Crystal	Symmetry	System	Functional	Remark	VBM depth below vacuum [eV]
ordered Mg₀.₅Cd₀.₅S(100)	P4̄m2	d_slab = 18.3 Å	HISS	-	7.1
Be₂SrPAs(100)	I4mm	d_slab = 3.7 Å	DFT-PBEsol	doubtful: the cells may differ in a second way, such as a distortion that only some of them made, so their differences needn't come from the stated change	4.5
SiTe	Cmc2₁	2D sheet, 1 layer thick	HSE06+D3	-	4.9
NpLi₂Na₂O₅(010)	Cm	d_slab = 9.0 Å	DFT-r2SCAN	-	3.8